Within PW91, the (0001) surface of D019 Ti3Sn (P63/mmc) (7.0 Å film) is found to have a density of states within about 0.2 eV of the Fermi level of 1.994 states/eV per atom.
Within PET-MAD-S 1.6 (machine-learned potential), ordered WSi1.5Ge0.5 (Amm2) is found to have a bulk modulus of 193 GPa.
Within PBE+U, Li3In2CoO6 (C2/m) is found to have a highest zone-centre vibration of the computed cell of 523.6 cm⁻¹ and an energy of mixing from LiCoO2 and LiInO2 in the R-3m structure of 29.01 meV/atom.
A V(Ge)^0 center in a sheet of GeBiSbTe4 (28-atom host supercell) was studied in DFT (LDA), where its height between the outermost atoms equals 10.86 Å, its mean outward shift of the defect site's first shell of neighbours equals -0.292 Å and its largest shift of a host atom equals 0.305 Å.
The (11-20) surface of Ga3P2As (P3m1) (7.8 Å slab) was studied in DFT-r2SCAN, where its ionization energy equals 5.5 eV.
Within DFT-PBEsol, a neutral Ti vacancy in TiSiO4 (F-43m) (24-atom cell) is found to have a calculated widest gap near the Fermi level of 2.850 eV and a calculated gap between filled and empty levels of 0.246 eV.
ordered BiSbSe0.25S1.25Te1.5 (Pm) was studied in PET-OMAD-S+D3(BJ) (machine-learned potential), where its volume equals 27 Å³ per atom.
The (100) surface of AgP2 (P21/c) (11.3 Å slab) was studied in HSE06+D3(BJ), where its electron affinity equals 2.6 eV.
Within DFT (LDA), a V(O)^0 center in MgPbO2 (P4mm) (32-atom supercell, referenced to the pure elements) (remark: doubtful: it includes the strain energy of another functional's geometry) is found to have a formation energy of 4.8 eV.
A Zn(Co) center (next to 6 Co, 1 Ge and 6 Si) in ordered CoGe0.25Si0.75 (R3) (1 out of 16) was studied in DFT (LDA) (remark: doubtful), where its net spin moment of the cell equals 0.000 μB and its largest spin moment on one atom equals 0.000 μB.
The (111) surface of Mo3Ni (Pm-3m) (8.8 Å slab) was studied in DFT-PBEsol, where its mean distance to the nearest neighbour equals 2.636 Å, its distance between the film's outermost nuclei equals 6.505 Å and its shortest distance between two atoms equals 2.622 Å.
Within PBE+D3, the (010) surface of In2GaSb3 (Imm2) (6.8 Å slab) is found to have an electron affinity of 4.4 eV.